With optB88-vdW, we obtain for hexagonal holmium manganite (P6<sub>3</sub>cm, No. 185) an isotropic shear modulus of 73.6 GPa, an isotropic Young's modulus of 192 GPa, an isotropic Poisson's ratio of 0.305, an elastic constant C11 of 222 GPa, an elastic constant C12 of 110 GPa and an elastic constant C13 of 128 GPa. Experiment gives YbP (Fm-3m) a C11 of 270.3 GPa (NaCl structure, single crystal, Brillouin scattering) and a C12 of 150.4 GPa (NaCl structure, single crystal, Brillouin scattering). Calculations on YbP (ytterbium(III) phosphide) (Fm-3m, No. 225) with revPBE+D3 yield an isotropic shear modulus of 45.3 GPa, an isotropic Young's modulus of 113 GPa, an isotropic Poisson's ratio of 0.243, an elastic constant C11 of 205 GPa, an elastic constant C12 of 7.0 GPa and an elastic constant C13 of 7.0 GPa.